Calculated properties

Ge3Se2S (No. 38) | vdW-DF-C09 (remark: doubtful: it includes the strain energy of another functional's geometry) | formation enthalpy: -0.28 eV/atom
Na4HClBr2 (No. 10) | DFT (PBEsol) (remark: without LO-TO splitting) | ω_max(Γ): 519 cm-1
ScAl2BN4 (No. 10) | MS0 | mean atomic volume: 8.8 Å3/atom
LuScCu2O2Se2 (No. 99), at 10 GPa | LC-ωPBE | computed electronic band gap: 7.22 eV
Ba3SrZn3F14 (P31m) | HSE12s | computed electronic band gap: 8.08 eV
SrCuSb (No. 194) | r2SCAN+SOC | near-Fermi-level density of states (DOS, window half-width ≈ 0.2 eV): 0.115 states/eV per atom
RhCuAl6 (No. 187) | LAK | near-Fermi-level density of states (DOS, window half-width ≈ 0.2 eV): 0.317 states/eV per atom
Y6As2Sb3Bi (No. 12), -1% biaxial strain in the (001) plane | PET-OMAD-S (machine-learned potential) | E_strain: 1.895 meV per atom | average in-plane stress (tensile positive): -1.153 GPa
Pb2MgZnS4 (No. 47) | SevenNet-0 (machine-learned potential) (remark: without LO-TO splitting) | ω_max(Γ): 271 cm-1
InBi2Te4 (No. 160), R3m order with 30% unlike pairs | r2SCAN+D3(BJ) | near-Fermi-level density of states (DOS, window half-width ≈ 0.4 eV): 0.322 states/eV per atom | energy measured from that of the R-3m ordering with an unlike-pair fraction of 40%: 11.12 meV per atom
V5CrFe4 (No. 123) | DFT (PBEsol) | largest single-site spin moment (m_max): 0.938 μB | magnetocrystalline anisotropy K per atom (K > 0 for an easy axis): 0.000 meV per atom | MAE density (easy axis if positive): -0.001 MJ/m³
Li2NiO2 (No. 164), spins parallel | SOGGA | computed electronic band gap: 1.15 eV
TiAuAg (I4mm) | HSE06 hybrid DFT | mean atomic volume: 17.0 Å3/atom
MnPt2Ni3 (No. 47), at 12 GPa | DFT (PBEsol) (remark: doubtful) | magnetic moment per atom: 0.59 μB per atom
Sr2Au2PAs (No. 187), +2.4% uniaxial strain along [11-20] | PBEsol+D3 | E_strain: 5.208 meV per atom | longitudinal stress in uniaxial tension (+) or compression (−): 3.047 GPa
gamma-magnesium dihydride, +1.6% uniaxial strain along [010] | TM | computed lowest direct bandgap: 4.137 eV